SbSiTe3 [R-3] by derived from first-order quasi-harmonic phonons in HSE06+D3 (with r2SCAN's k-mesh correction) => thermoelastic relaxation strength at 300 K by HSE06 7.05 parts per thousand
chalcopyrite AlCuTe<sub>2</sub> by derived from first-order quasi-harmonic phonons in HSE06 (with r2SCAN's k-mesh correction) => thermoelastic relaxation strength at 300 K by HSE06 9.41 parts per thousand
AlSiCN [Pmc2<sub>1</sub>] by derived from first-order quasi-harmonic phonons in HSE06 (with r2SCAN's k-mesh correction) => thermoelastic relaxation strength at 300 K by HSE06 2.31 parts per thousand
Al<sub>2</sub>ZnGeN<sub>4</sub> [Pmn2<sub>1</sub>] by derived from first-order quasi-harmonic phonons in HSE06 (with r2SCAN's k-mesh correction) => thermoelastic relaxation strength at 300 K by HSE06 2.79 parts per thousand
defect chalcopyrite Ga<sub>2</sub>HgTe<sub>4</sub> [I-4] by derived from first-order quasi-harmonic phonons in HSE06 (with r2SCAN's k-mesh correction) => thermoelastic relaxation strength at 300 K by HSE06 6.69 parts per thousand
GaDy<sub>3</sub>S<sub>6</sub> [Cmc2<sub>1</sub>] by derived from first-order quasi-harmonic phonons in HSE06 (with r2SCAN's k-mesh correction) => thermoelastic relaxation strength at 300 K by HSE06 12.26 parts per thousand